Calculated properties

1. orthorhombic intermetallic Sr3In11 (Immm): r2SCAN meta-GGA superconducting gap parameter Δ 0.15 meV, superconducting gap spread 31 %, λL 57 nm, superconducting coherence length 660 nm, phonon-enhanced Sommerfeld coefficient 19 mJ/(K² mol of formula units), spin-summed Fermi-level DOS 0.36 per eV per atom
2. hexagonal nickel hafnium antimonide (Ni2HfSb) (P63/mmc): PBEsol + spin-orbit coupling superconducting gap parameter Δ 0.055 meV, λL 73 nm, superconducting coherence length 810 nm, phonon-enhanced Sommerfeld coefficient 9.2 mJ/(K² mol of formula units), spin-summed Fermi-level DOS 0.69 per eV per atom, Drude plasma energy 3.2 eV
3. skutterudite-type NiSb3: r2SCAN meta-GGA superconducting gap parameter Δ 0.052 meV, λL 61 nm, superconducting coherence length 1400 nm, phonon-enhanced Sommerfeld coefficient 7.9 mJ/(K² mol of formula units), spin-summed Fermi-level DOS 0.59 per eV per atom, Drude plasma energy 3.9 eV
4. full-Heusler ScPd2Sn: r2SCAN meta-GGA superconducting gap parameter Δ 0.42 meV, superconducting gap spread 79 %, λL 58 nm, superconducting coherence length 160 nm, phonon-enhanced Sommerfeld coefficient 7.1 mJ/(K² mol of formula units), spin-summed Fermi-level DOS 0.43 per eV per atom
5. tetragonal yttrium palladium germanide (YPd2Ge2) (I4/mmm): r2SCAN meta-GGA superconducting gap parameter Δ 0.14 meV, superconducting gap spread 52 %, λL 44 nm, superconducting coherence length 650 nm, phonon-enhanced Sommerfeld coefficient 8.0 mJ/(K² mol of formula units), spin-summed Fermi-level DOS 0.45 per eV per atom
6. orthorhombic intermetallic Ca3Mg4In4 (Immm): r2SCAN meta-GGA superconducting gap parameter Δ 0.035 meV, λL 62 nm, superconducting coherence length 2300 nm, phonon-enhanced Sommerfeld coefficient 19 mJ/(K² mol of formula units), spin-summed Fermi-level DOS 0.53 per eV per atom, Drude plasma energy 3.8 eV
7. orthorhombic hafnium tantalum carbide (HfTa2C3) (Immm): PBEsol + spin-orbit coupling superconducting gap parameter Δ 0.59 meV, superconducting gap spread 24 %, λL 37 nm, superconducting coherence length 180 nm, phonon-enhanced Sommerfeld coefficient 6.4 mJ/(K² mol of formula units), spin-summed Fermi-level DOS 0.28 per eV per atom
8. tetragonal tantalum nickel phosphide (Ta4NiP) (P4/mcc): r2SCAN meta-GGA superconducting gap parameter Δ 0.18 meV, superconducting gap spread 47 %, λL 75 nm, superconducting coherence length 240 nm, phonon-enhanced Sommerfeld coefficient 13 mJ/(K² mol of formula units), spin-summed Fermi-level DOS 0.63 per eV per atom